Computed values

Within harmonic transition-state theory on optB88-vdW//rev-vdW-DF2, BHCl$_{2}$* → BCl$_{2}$* + H* on Rh(100) (remark: the same calculation in rev-vdW-DF2 missed its lab check on barriers; the saddle is mainly another motion than the bond's breaking; further bonds break past the saddle) is found to have a log10 of the forward rate constant in s⁻¹ (200 °C) of 12.7, a log10 of the forward rate constant in s⁻¹ (300 °C) of 12.7, a log10 of the forward rate constant in s⁻¹ (400 °C) of 12.7, a log10 of the backward rate constant in s⁻¹ (300 °C, per site at unit coverages) of 9.8 and a log10 of the reaction probability per collision from the gas (300 °C) of 0.0.
Within harmonic transition-state theory on optB88-vdW//rev-vdW-DF2, the surface step Al(CH$_{3}$)$_{2}$Cl$_{2}$* + Cu* → Al(CH$_{3}$)Cl$_{2}$* + Cu(CH$_{3}$)* on the Al/Cu-terminated (101) surface of θ-CuAl$_{2}$ (remark: the same calculation in rev-vdW-DF2 missed its lab check on barriers; a lower path, on which other bonds change too, may exist) is found to have a log10 of the forward rate constant in s⁻¹ (200 °C, per site at unit coverages) of 1.1, a log10 of the forward rate constant in s⁻¹ (300 °C, per site at unit coverages) of 3.2, a log10 of the forward rate constant in s⁻¹ (400 °C, per site at unit coverages) of 4.7 and a log10 of the backward rate constant in s⁻¹ (300 °C, per site at unit coverages) of 3.5.